Calculated properties

We ran PBE+D4 on B3 beryllium sulfide and found that its calculated band gap is 3.15 eV. In experiments on BeS (F-43m), the band gap is 5.5 eV.
When AlMo (space group P2/m) is calculated with DFT-LDA, the calculated band gap is 0.00 eV.
When a (112̄0)-oriented surface of RbPb₂AsBr₂ (space group P6̄m2) (film 8.6 angstroms in thickness) is calculated with HSEsol, the calculated band gap is 1.22 eV.
We ran optB88-vdW on a sheet of HfNBr (space group Pmmn) (2 layers) and found that its calculated band gap is 2.30 eV.